DFT results

We ran DFT-HSE06 on HfPdAg [I4mm, #107] ([110] axis strained uniaxially by +1%) and found that its calculated bandgap energy is 0.00 eV.
We ran DFT-HSE06 on CoNiAg$_{2}$Al$_{6}$ [Amm2, #38] and found that its calculated bandgap energy is 0.00 eV.
When Ti7W5 [Cmmm] (-1.5% biaxial strain in the (001) plane) is calculated with DFT-PBEsol, the calculated bandgap energy is 0.00 eV.
We ran DFT-HSE06 on a sheet of CrSe2 (remark: not the ground state) and found that its calculated bandgap energy is 0.00 eV.
When pseudobrookite-type aluminium titanate ([001] axis strained uniaxially by -1%) is calculated with DFT-r2SCAN, the calculated bandgap energy is 3.42 eV.
We ran BEEF-vdW on TaTiP [Pnma] and found that its calculated bandgap energy is 0.00 eV.
When SrNbF6 [Fm-3m] (-3.6% uniaxial strain along [110]) is calculated with WC, the calculated bandgap energy is 0.00 eV.
When unstrained V3Pd (A15, Pm-3n) is measured, the band gap is 0 eV (a metal, no gap). We ran BEEF-vdW on A15 V3Pd [Pm-3n] (+1.12% shear strain between [001] and [110]) and found that its calculated bandgap energy is 0.00 eV.